Calculated properties

r²SCAN, with a core hole run on Rh₃Te₈ (R3̄, no. 148), element: Rh finished: average Rh 3d5/2 core-electron binding energy (CEBE) in the core-hole approach = 307.54 eV, ΔE_B of Rh 3d5/2 (max − min over sites) = 0.00 eV